First-principles data

[r²SCAN] migration of Mg atoms through the bulk ruthenium lattice (remark: this method missed its lab check): energy of the substitutional Mg above the most stable state of Mg there = 0.00 eV, energy of the pair of substitutional Mg and a vacancy on Ru sites above the most stable state of Mg there = 2.55 eV
[RPBE] diffusion of magnesium along the Σ5 (210)[001] symmetrical tilt grain boundary in body-centered cubic molybdenum (remark: the same calculation in r2SCAN missed its lab check): energy of the substitutional Mg above the most stable state of Mg there = 0.00 eV, energy of the pair of substitutional Mg and a vacancy on Mo sites above the most stable state of Mg there = 0.41 eV, energy of the Mg interstitial or interstitialcy above the most stable state of Mg there = 2.04 eV
[RPBE] magnesium volume diffusion in crystalline fcc aluminum (remark: the same calculation in r2SCAN missed its lab check): energy of the substitutional Mg above the most stable state of Mg there = 0.00 eV, energy of the pair of substitutional Mg and a vacancy on Al sites above the most stable state of Mg there = 0.63 eV